Computed values

With r2SCAN, we obtain for a (11-23) slab of Co4 Ga1 Ge3 in R3, rhombohedral a surface energy γ of 1.59 J m⁻². With r2SCAN, we obtain for the (201) surface of Ag16In15AlSe16S16 in C2 a surface energy γ of 0.40 J m⁻².